With rMS-RPBEl, we obtain for Al3Pt2 [#164] (uniaxial ε_[0001] = +2.4%, ε⊥ = 0) a density of states within about 0.2 eV of the Fermi level of 0.172 states/eV per atom, an energy relative to the unstrained cell of 8.493 meV/atom and a uniaxial stress, positive in tension of 6.851 GPa.

Calculations on AsTeU [#129] (+1.5% equibiaxial strain in (001)) with r²SCAN yield a density of states within about 0.2 eV of the Fermi level of 1.088 states/eV per atom, a spin polarisation near the Fermi level of 84.07 %, a largest spin moment on one atom of 2.427 μB, an energy relative to the unstrained cell of 4.536 meV/atom and a mean in-plane stress, positive in tension of 1.731 GPa. Measurements on unstrained AsTeU (UGeTe type, I4/mmm) find an ordered moment of 1.6 μB (for U).

With HSE, we obtain for Co2Pd2Ni3 [Cm] (+1.5% shear strain between [010] and [100]) a density of states within about 0.2 eV of the Fermi level of 0.316 states/eV per atom, a spin polarisation near the Fermi level of -34.02 % and a largest spin moment on one atom of 2.295 μB.

Calculations on U2W [#139] with LDA yield a density of states within about 0.2 eV of the Fermi level of 2.293 states/eV per atom and a mean Fermi velocity of 2.207 10⁵ m/s.